Computed values

PdPtTe₂ [P2₁/m], (010) slab, 8.0 Å thin film by DFT-PBEsol -> calculated electronic band gap 0.00 eV
CdBiS₂Br [C2/m], (010) slab, 8.0 Å thin film by DFT (LDA) -> calculated electronic band gap 1.67 eV